Calculated properties

compound, symmetry, system, functional, remark, DOS within ~0.4 eV of EF [states/eV per atom]
hcp Ni, P63/mmc, spins alternating (0001) planes, DFT (PBE), "doubtful: the average over energy may be far from the value at the Fermi level itself, and can even change the other way", 2.213